DFT results

Calculations on a substitutional yttrium impurity in fcc gold with RPBE (remark: the same calculation in PBEsol missed its lab check) yield an elastic dipole P, with P_ij = P δ_ij (positive for expansion of the host) of 6.7 eV.

With r2SCAN meta-GGA, we obtain for sulfur replacing aluminum in B2 ruthenium aluminide (remark: not checked against measurements) an elastic dipole P, with P_ij = P δ_ij (positive for expansion of the host) of -3.0 eV.

Calculations on Cr on Ta's site in rock-salt TaC (Fm-3m) with DFT (PBEsol) (remark: not checked against measurements) yield an elastic dipole P, with P_ij = P δ_ij (positive for expansion of the host) of -7.5 eV.

With HSE06 hybrid DFT, we obtain for a substitutional titanium impurity in silicon-I (ground-state configuration in each charge state) a diagonal component of the isotropic elastic dipole tensor, P_11 = P_22 = P_33 (charge state 0, positive for lattice expansion) of 5.7 eV.